Simulation summary

With r2SCAN+rVV10, we obtain for a neutral vacant Se site (site 4 of 4) in NbWS2Se2 (P3m1) (cell size N_atoms = 48) an average outward displacement of the defect's nearest neighbors of 0.151 angstrom and a largest host-atom relaxation distance of 0.285 angstrom.
Calculations on U2Ir2In (P4/mbm) with GGA-PBEsol yield a N(E) within ~0.2 eV of EF of 1.956 states/eV per atom, an electron spin polarization in an energy window around EF of 40.19 % and a largest local magnetic moment (spin contribution) of 0.445 μB.
Calculations on the (10-10) surface of Pd2Te3 (R-3) (8.1 Å film) with r²SCAN yield a work function Φ of 4.8 eV.
With OFR2, we obtain for Fe2Co4SiGe3 (Pmm2) a magnetic moment per atom of 0.5 μ_B/atom.
Calculations on Ni-site Mn (next to 3 Cr and 9 Ni) in CrNi5 (P-62m) (1/30 substitution) with r²SCAN yield a N(E) within ~0.4 eV of EF of 1.174 states/eV per atom, an electron spin polarization in an energy window around EF of -15.87 %, a cell spin magnetic moment of 36.86 μB and a largest local magnetic moment (spin contribution) of 3.561 μB.
Calculations on an InAlNSb(11-20) slab (P3m1) (3.9 Å thick film) with TM yield an electron affinity χ of 3.5 eV.
With r²SCAN, we obtain for Sc3Se2S (Immm) a formation energy of -1.9 eV per atom.
With GGA-PBEsol, we obtain for a neutral Ge-on-Ti antisite (next to 4 Ge and 1 Si) in Ti2V2GeSi (P4mm) (cell size N_atoms = 24) a N(E) within ~0.4 eV of EF of 0.651 states/eV per atom.
With GGA-PBEsol, we obtain for an YTi2Co3(110) slab (P4/mmm) (8.4 Å thick film) a work function Φ of 3.7 eV.
With GGA-PBEsol, we obtain for Al5GaN2As4 (Cm) a mean atomic volume of 18 Å³ per atom.
With HISS, we obtain for a ZrTaSi(100) slab (P4/nmm) (9.5 Å thick film) a computed bandgap energy of 0.0 eV.
With LDA, we obtain for a ZrCuGa(110) slab (F-43m) (6.3 Å thick film) (remark: doubtful: it includes the strain energy of another functional's geometry) a surface formation energy of 2.2 J m-2.